[r2SCAN meta-GGA] hafnium on the silicon site near the interface of o-Hf0.5Zr0.5O2(100) on a-SiO2, 1.2 Å into the amorphous SiO2 from interface 2, at a site bonded to 4 O (remark: one site in one model; its rebonding leaves an atom further out short of a bond; involves a charge at which the stack's own anions bond to each other; the same calculation in HSE06 missed its lab check): E(+2/0) − Ev, orthorhombic Hf0.5Zr0.5O2 = 0.34 eV